Simulation summary

crystal & symmetry & system & measured & theory & remark & result \\
\hline
CsH$_{2}$I & Pmmn & (010) face, slab thickness = 11.1 Å & - & HSE06 & - & absorptance of the freestanding film at 589 nm 0.000 %; absorptance of the freestanding film at 193 nm 11.69 % \\
copper platinum antimonide CuPtSb & Cmce & (001) face, slab thickness = 12.9 Å & - & PBEsol & - & vacuum work function 4.74 eV \\
Au & Fm-3m & (0001) surface, 9.8 Å film & bulk Au (Fm-3m): band gap 0 eV (a metal, no gap) & r²SCAN & - & calculated band gap E$_{g}$ 0.00 eV \\
PtSbSe & Pmn2$_{1}$ & (100) face, slab thickness = 10.2 Å & - & HSE06 & - & vacuum work function 4.78 eV \\
intermetallic BaSr$_{2}$Cu & - & (11$\bar{2}$0) surface slab, with a thickness of about 9 Å, orientation given in the ordered crystal's own axes & - & PBEsol & - & DOS near E$_{F}$ (about ±0.2 eV) 1.390 states/eV per atom \\
BaFeO$_{6}$I & P312 & (11$\bar{2}$0) face, slab thickness = 5.2 Å & - & TASK & not the ground state & net spin moment 0.33 μB per atom \\
Ca2LaN2 & R-3m & (11-20) surface, 3.7 Å film & - & r2SCAN+SOC & - & DOS near E$_{F}$ (about ±0.2 eV) 0.242 states/eV per atom \\
GeSiO$_{4}$ & Cmmm & - & - & SCAN & - & calculated widest DOS gap near the Fermi level E$_{F}$ 3.910 eV; calculated E$_{gap}$ (HOMO-LUMO) 3.910 eV \\
intermetallic Pd$_{4}$Au$_{3}$Sn$_{2}$ & C2/m & (100) face, slab thickness = 8.4 Å & - & r2SCAN+SOC & - & DOS near E$_{F}$ (about ±0.2 eV) 0.431 states/eV per atom \\
palladium telluride PdTe$_{2}$ & Pnma & - & - & N12 & - & DOS near E$_{F}$ (about ±0.4 eV) 0.463 states/eV per atom \\
Cd$_{5}$ZnS$_{5}$Te & Cm & neutral missing S atom (site 5 of 5), 36-site supercell & - & BEEF-vdW & - & calculated widest DOS gap near the Fermi level E$_{F}$ 0.868 eV; calculated E$_{gap}$ (HOMO-LUMO) 0.868 eV \\
Ti$_{4}$AuC$_{2}$Sb & P$\bar{6}$m2 & neutral Au-on-Sb antisite defect, 32-site supercell & - & r²SCAN & - & DOS near E$_{F}$ (about ±0.4 eV) 0.585 states/eV per atom \\
La2Ni2Ga & Cmmm & (100) surface, 5.9 Å film & - & HSE06 & - & vacuum work function 3.26 eV \\
L21 NbRu$_{2}$Al & - & Mo on the Nb site, 1 of 8 replaced & - & r²SCAN & - & DOS near E$_{F}$ (about ±0.4 eV) 0.224 states/eV per atom \\
Cd$_{4}$Zn$_{2}$S$_{5}$Se & P3m1 & Sb on the Cd site (site 1 of 4), 1 of 12 replaced & - & r²SCAN & - & ΔE$_{sub}$ 2.85 eV \\
BeCd$_{3}$S$_{2}$Te$_{2}$ & R3m & neutral H interstitial defect, 32-atom host supercell, chemical potentials taken from the elemental phases & - & PBEsol & doubtful & energy of formation 1.59 eV \\